First-principles data

compound & space group & case & theory & remark & result \\
\hline
In₄P₂AsSb & I-4 & Se-for-As substitution, 1 out of 5 & MS1 & doubtful: it includes the strain energy of another functional's geometry & substitution energy E_sub -0.11 eV \\
BiSn₂Au₆(001) surface & C2/c & 7.0-Å-thick slab & vdW-DF2 & - & WF 4.54 eV \\
Mo₂V₂Ge₃Si₅ & Amm2 & Fe-for-vanadium substitution (next to 3 Ge and 7 Si), 1 out of 6 & rev-vdW-DF2 & - & average DOS within approximately ±0.4 eV of the Fermi level 0.351 states/eV per atom \\
ScAgH₄Cr₂O₁₀ & P-1 & neutral vacant O site (site 3 of 5), supercell of 36 atoms & r²SCAN & doubtful: differences from other cells or methods may come from unequal k-meshes, smearings or other settings & maximum local spin moment 0.934 Bohr magnetons \\